DFT results

With r²SCAN+U, we obtain for SrCo3(CO3)4 [R3, rhombohedral] a root-mean-square displacement of Sr along one axis at 0 K of 0.043 Å, a root-mean-square displacement of Co along one axis at 0 K of 0.043 Å, a root-mean-square displacement of C along one axis at 0 K of 0.051 Å and a root-mean-square displacement of O along one axis at 0 K of 0.062 Å.